| formula | space group | system | theory | contact contribution to the magnetic hyperfine field at the Fe site [T] |
|---|---|---|---|---|
| Li4Fe3VO8 | R-3m | element: Fe | r2SCAN, contact part | 25.2 |
| MgFeSiO4 | #74 | element: Fe | r2SCAN, contact part | 28.0 |